| Formula | Symmetry | Case | Theory | Remark | CBM effective mass [m_e] |
|---|---|---|---|---|---|
| B2 N4 Sc1 Y1 | No. 8 | - | r2SCAN | doubtful | 0.93 |
| HfTi2SiO8 | Pmmm | at 7.5 GPa | PBE | - | 0.92 |